Computed values

Within PBEsol on HSE06 geometries, a substitutional Be impurity at the Ga site next to a substitutional Mn impurity at the Ga site in alpha-GaN (charge +1, spin 1, about Cs symmetry, nucleus: Ga with 4 N at 1.93 to 2.03 Å, 3.22 Å from the atom with the most spin, mean of 2 alike) is found to have a quadrupole coupling eQVzz/h of ⁶⁹Ga of 21.8 MHz and a net spin on the atom (in its Voronoi cell) of 0.008 electrons.